The reaction HfCl4 → HfCl3* + Cl* at a full inhibitor layer of dichlorodimethylsilane (bound by SiMe2Cl2 + H* → SiC2H6Cl* + HCl; 3.3 per nm²) on amorphous HfO2 with 6.7 OH/nm² (1.19 nm² supercell) was studied in rev-vdW-DF2//r2SCAN+rVV10 (remark: not checked against measurements; one patch of a glass that a learned potential made), where its reaction energy (from the separated reactants to the adsorbed products) equals 1.16 eV.